Simulation summary

α-quartz GeO2 (P3121), Zn on Ge's site | DD-RSH-CAM (remark: this charge state isn't settled) | d_min(Zn–O), q = -1 1.86 Å | Δr(Zn) from the lattice site, q = -1 0.35 Å | d_min(Zn–O), q = -2 1.91 Å | Δr(Zn) from the lattice site, q = -2 0.14 Å
alpha-Ga2O3 (R-3c), interstitial Zn | DFT-HSE06 | d_min(Zn–O), q = +2 2.04 Å
quartz (SiO₂) (P3₂21, #154), zinc in an interstitial position | DFT-r2SCAN | d_min(Zn–O), q = +2 1.97 Å | d_min(Zn–O), q = +1 2.18 Å | d_min(Zn–O), q = 0 2.15 Å | d_min(Zn–Si), q = -2 2.31 Å
B-Ta₂O₅ (C2/c, #15), tantalum-site zinc | DFT-HSE06 | d_min(Zn–O), q = +3 1.81 Å | Δr(Zn) from the lattice site, q = +3 1.58 Å | d_min(Zn–O), q = +2 1.82 Å | Δr(Zn) from the lattice site, q = +2 1.47 Å | d_min(Zn–O), q = +1 1.83 Å | Δr(Zn) from the lattice site, q = +1 1.22 Å
Pb₂ZrTiO₆ (R3m, #160), titanium-site zinc | DFT-r2SCAN (remark: this charge state isn't settled) | d_min(Zn–O), q = +2 1.95 Å | Δr(Zn) from the lattice site, q = +2 0.16 Å | d_min(Zn–O), q = -2 2.04 Å | Δr(Zn) from the lattice site, q = -2 0.02 Å
tetragonal ZrO₂, zirconium-site zinc | DFT-r2SCAN | d_min(Zn–O), q = +3 1.91 Å | Δr(Zn) from the lattice site, q = +3 0.69 Å | d_min(Zn–O), q = 0 1.94 Å | Δr(Zn) from the lattice site, q = 0 0.34 Å
hafnon (HfSiO₄), hafnium-site zinc | DFT-HSE06 (remark: this charge state isn't settled) | d_min(Zn–O), q = +2 1.86 Å | Δr(Zn) from the lattice site, q = +2 0.56 Å | d_min(Zn–O), q = +1 1.87 Å | Δr(Zn) from the lattice site, q = +1 0.40 Å | d_min(Zn–O), q = 0 2.00 Å | Δr(Zn) from the lattice site, q = 0 0.35 Å
rutile TiO2 (P42/mnm), Zn on Ti's site | DFT-HSE06 (remark: this charge state isn't settled) | d_min(Zn–O), q = +2 1.90 Å | Δr(Zn) from the lattice site, q = +2 0.29 Å | d_min(Zn–O), q = -2 2.07 Å | Δr(Zn) from the lattice site, q = -2 0.01 Å